DFT results

[DFT (r2SCAN)] AgCu2PS4 (space group Pmn21), Mo substituting for P, 1 in 4: energy of substitution = -0.35 eV
[DFT (PBEsol)] TiWCu (space group P4/nmm): ΔE_f = -0.14 eV/atom
[WC] InSbO3, Hg substituting for In in a sheet, 1 in 6: energy of substitution = 3.95 eV
[DFT (r2SCAN)] chalcopyrite ZnSnAs2 (space group I-42d), V substituting for Zn, 1 in 8: energy of substitution = 0.85 eV
[OFR2] G-phase MnAl12: electronic density of states near the Fermi level (within about 0.4 eV) = 0.307 states/eV per atom
[DFT (r2SCAN)] triclinic In5Ga3P5Sb3 (space group P1), Ru(Ga) (site 2 of 3), sublattice concentration 1/6: unit-cell edge length a = 4.206 Å, lattice parameter b = 7.323 Å, c-axis lattice parameter = 14.48 Å, average nearest-neighbor distance at the 4-coordinate dopant site = 2.470 Å, volume change per atom = -0.472 %
[DFT (r2SCAN)] Hf3Zr2Se10, vanadium substituting for Zr in a sheet, sublattice concentration 1/4: WF = 5.95 eV
[DFT (PBEsol)] PtCu4Ni2 (space group P-1): electronic density of states near the Fermi level (within about 0.4 eV) = 0.896 states/eV per atom, enthalpy of mixing ΔH_mix from the R-3 end members PtNi6 and PtCu6 = 14.33 meV per atom